First-principles data

r2SCAN+rVV10 predicts that the reaction O-H* + WCl5 → O-WCl4* + HCl at a full inhibitor layer of acetic acid (bound by AcOH + OH* → C2H3O2* + H2O; 3.4 per nm²), less one molecule per cell, on amorphous SiO2 with 4.1 OH per nm² (1.45 nm² cell) (remark: not checked against measurements; an unconfirmed saddle; one patch of a glass that a learned potential made; the slab has a lower form) has an apparent activation energy relative to the separated reactants of 0.10 eV, an energy barrier with respect to the adsorbed state of 1.39 eV and a transition-state energy difference between the inhibited and uninhibited surfaces (inhibited − uninhibited, each at its best site) of 0.65 eV.